Within r2SCAN meta-GGA, C at the asymmetric 61.9° grain boundary (1 -5 5)/(-7 -1 1) (Σ17) in fluorite CoSi2 (putative ground state, 3.96 solutes/nm²) (remark: not checked against measurements; a lower structure may exist) is found to have a mean E_seg per solute atom (vs. most stable site in bulk CoSi2, negative = bound) of -1.64 eV.